According to DFT (r2SCAN), cubic Sc4IrGa12 in Im-3m has a net moment of 0.0 μB per atom.

According to hybrid DFT (HSE06), Li2PdP2O7 in Imma has a net moment of 0.0 μB per atom.

At the r²SCAN+U level, FeTiTaO6 in P42nm shows a net moment of 0.0 μB per atom.

At the r²SCAN+rVV10 level, orthorhombic Bi3In2Se7I in Pnma shows a net moment of 0.0 μB per atom.

At the r²SCAN+U level, pyrochlore Mn2In2O7 shows a net moment of 0.5 μB per atom.

According to DFT (r2SCAN), wurtzite-stannite Cu2MgSiS4 has a net moment of 0.0 μB per atom.

At the r²SCAN+rVV10 level, tetragonal Ga4GeSb2Te in I-42m shows a net moment of 0.0 μB per atom.

At the DFT (r2SCAN) level, orthorhombic AgCuIn2Sn2S8 in Imm2 shows a net moment of 0.0 μB per atom.

At the DFT (r2SCAN) level, orthorhombic Th2Rh3Sn5 in Cmc21 shows a net moment of 0.0 μB per atom.

At the DFT (r2SCAN) level, tetragonal Hf4Ni3P8 in P-4m2 shows a net moment of 0.0 μB per atom.

At the DFT (r2SCAN) level, rhombohedral Sc3Co2 in R-3 shows a net moment of 0.0 μB per atom.

At the DFT (r2SCAN) level, rhombohedral Ca3Ga(BO3)3 in R-3 shows a net moment of 0.0 μB per atom.

At the OFR2 level, hexagonal MnAl2Si in P63/mmc shows a net moment of 0.0 μB per atom.

According to DFT (r2SCAN), tetragonal ordered Hf0.2Zr0.8N in I4/m has a net moment of 0.0 μB per atom.

At the DFT (r2SCAN) level, rhombohedral ordered TbTe0.5S0.5 in R3m (remark: 4f moments left out) shows a net moment of 0.0 μB per atom.

At the r²SCAN0 level, triclinic NaBaAs3O9·3H2O in P-1 shows a net moment of 0.0 μB per atom.

At the DFT (r2SCAN) level, orthorhombic ordered Hf0.5Ti0.5O2 in Cmmm shows a net moment of 0.0 μB per atom.

At the DFT (r2SCAN) level, rhombohedral TbSc2 in R-3m (remark: 4f moments left out) shows a net moment of 0.0 μB per atom.

According to r²SCAN+rVV10, orthorhombic SrH2Cl4 in Fddd has a net moment of 0.0 μB per atom.

At the DFT (r2SCAN) level, Ce2Cu2Hg in Cmmm (remark: the magnetic order is undecided) shows a net moment of 0.5 μB per atom.

At the DFT (r2SCAN) level, hexagonal SrPd2Zn3 in P6/mmm shows a net moment of 0.0 μB per atom.

According to DFT (r2SCAN), monoclinic CaMgF4 in P2/c has a net moment of 0.0 μB per atom.

At the r²SCAN+U level, Ba2NiUO6 in Fm-3m (remark: the magnetic order is undecided) shows a net moment of 0.2 μB per atom.

At the DFT (r2SCAN) level, tetragonal CuCdAlTe3 in I-42d shows a net moment of 0.0 μB per atom.

According to DFT (r2SCAN), Mg2Cd3TeS4 in Cm has a net moment of 0.0 μB per atom.

At the DFT (r2SCAN) level, Cd2Ge2AsP3 in C2 shows a net moment of 0.0 μB per atom.

At the DFT (r2SCAN) level, cubic LuRh in Pm-3m shows a net moment of 0.0 μB per atom.

At the r²SCAN+rVV10 level, triclinic K2PbO2 in P-1 shows a net moment of 0.0 μB per atom.

At the DFT (r2SCAN) level, cubic spinel Zn2GeO4 in Fd-3m shows a net moment of 0.0 μB per atom.

At the DFT (r2SCAN) level, tetragonal LiZnPS4 in I-4 shows a net moment of 0.0 μB per atom.

At the r²SCAN+U+rVV10 level, triclinic Bi17W3O34 in P1 (remark: the magnetic order is undecided) shows a net moment of 0.0 μB per atom.

According to r²SCAN+rVV10, monoclinic C4O2S4 in P21/c has a net moment of 0.0 μB per atom.